Computed values

crystal  case  method  remark  intrinsic coercive field from the path's steepest slope (forward) [MV/cm]  intrinsic coercive field from the path's steepest slope (backward) [MV/cm]
wurtzite-type AlN with boron substituted on 4.17% of the cation sites  (0001) film at -3% biaxial strain, one quasi-random Al46B2N48 cell, uniform polarization reversal through the layered hexagonal structure  LDA  the same calculation in r2SCAN+rVV10 missed its lab check; real films switch at far lower fields  52.3  52.3